According to ωB97M-V/SMD//B3LYP-D4 with no outer waters, VOF₄(OH)²⁻ (aq) (octahedral, singlet) has a lowest Wiberg bond order from V to F of 0.27, a highest Wiberg bond order from V to F of 0.55, a Wiberg bond order from V to oxo of 2.00 and a Wiberg bond order from V to hydroxide of 0.85.